First-principles data

LAK on r2SCAN geometries gives a Ga atom (bonded to 4 O; 3.91 Å from the defect) at an O vacancy holding two H (charge 0; as two H on metals; the missing O was bonded to 2 In and 1 Ga; nearest metals Ga at 1.7 Å, In at 2.0 Å, In at 2.4 Å, Ga at 3.3 Å and Zn at 3.8 Å) in InGaZnO4 in a low-density amorphous state at 4.75 g/cm³ (remark: such values missed their lab check; a learned potential made the glass) a NQCC C_Q for Ga-71 of 21.6 MHz. HSE06 gives O-vacancy defect in an a-Ga-Zn-O film composition of Ga:Zn = 1:1 (atomic) (N = 162 atoms, sample 2, E_F − E_CBM = 0, with respect to ½O2) (remark: a learned potential made the glass; not checked against measurements) a formation energy at the most stable site in charge state +2 of 2.68 eV and a formation energy at the most stable site in charge state 0 of 3.00 eV. HSE06 ΔSCF on r2SCAN geometries predicts that a Si_As center in cubic GaAs (charge -1, atom: Si with 4 Ga at 2.37 to 2.38 Å, part of the defect) (remark: such values missed their lab check; one k-point can split like atoms by about 0.3 eV; the frozen core may make Si's shifts 10 to 20% too large) has a Si 2p binding energy minus that of silicon substituting for gallium in charge state +1 of -3.05 eV. r2SCAN predicts that interstitial Ru (Ru_i) diffusion in zinc-blende BN (path: the lowest for long-range travel, charge +1) (remark: a rival form or path lies close; not checked against measurements) has a migration barrier at a hydrostatic volumetric strain of -1.5% of 2.233 eV, a migration barrier at a hydrostatic volumetric strain of +1.5% of 2.348 eV, a diffusion barrier with -2% equibiaxial strain applied in the (001) plane (most favourable orientation) of 2.347 eV, a diffusion barrier with +2% equibiaxial strain applied in the (001) plane (most favourable orientation) of 2.487 eV, an E_m under [110] uniaxial stress at -1% strain (most favourable orientation) of 2.342 eV and an E_m under [110] uniaxial stress at +1% strain (most favourable orientation) of 2.298 eV. r2SCAN gives a Si_i-Au_Si pair in diamond cubic Si (in the q = -1 charge state) (remark: such values missed their lab check; one k-point can split like atoms by about 0.3 eV; the frozen core may make Si's shifts 10 to 20% too large) an initial-state Si 2p core-level binding energy shift relative to the pristine crystal for an atom 1.2 Å from the defect center of 0.00 eV, a Si 2p ΔBE (initial state, defective minus perfect crystal, 3-atom average at 2.3 Å from the defect center) of -0.19 eV, a Si 2p ΔBE (initial state, defective minus perfect crystal, 3-atom average at 3.3 Å from the defect center) of -0.13 eV, an initial-state Si 2p core-level binding energy shift relative to the pristine crystal for an atom 3.5 Å from the defect center of -0.88 eV, a mean Si 2p BE shift vs. defect-free bulk in the initial-state approximation (2 atoms 3.9 Å from the defect centre, lower-valued of 2 groups at this distance) of -0.21 eV and an initial-state Si 2p core-level binding energy shift relative to the pristine crystal, averaged over 3 atoms at 3.9 Å from the defect center (higher value of 2 inequivalent site types at that distance) of -0.11 eV. r2SCAN+rVV10 predicts that one He atom in a-SiC:H with 42 at.% H (modeled as Si40C44H60) (most stable site in a single supercell, center 2.37 Å from the nearest unperturbed host atom, shortest guest–host distance d(He–H) = 2.40 Å, static) (remark: the glass is a bond-switching model) has a highest harmonic eigenfrequency of the guest with the glass immobilised of 160 cm-1. RPBE//rev-vdW-DF2 gives the reaction Ru(cymene)* → Ru(cyclo[C(C(CH3)2)CHCHC(CH3)CHCH])* + H* on Ru(10-11) (cymene: p-cymene) (remark: this method puts whole depositions too far uphill) a reaction energy with each species adsorbed separately of 0.18 eV. PBE0-D3(BJ)/SMD//B3LYP-D4 gives the aqueous cleavage of the Zr-O bond of ZrF3-OZr(OH)3 (a cluster model of ZrO2) by F⁻ (3 further explicit waters, etchant at 1 mol/L, a path on which the metal first binds the new group) (remark: this method missed its lab check; the metal has fewer neighbors than in many solids, so may react far more easily than its film; the metal may hold too few waters; ωB97M-V's barriers on metals are below measured ones; forms with a further bridge, which can be much lower, were left out) an overall free-energy barrier ΔG‡ (25 °C, largest climb from the reactants or any earlier minimum) of 62.8 kJ mol⁻¹ and a decadic logarithm of the Eyring–Polanyi rate per bond in s⁻¹ at 25 °C with etchant at 1 mol dm⁻³ of 1.8.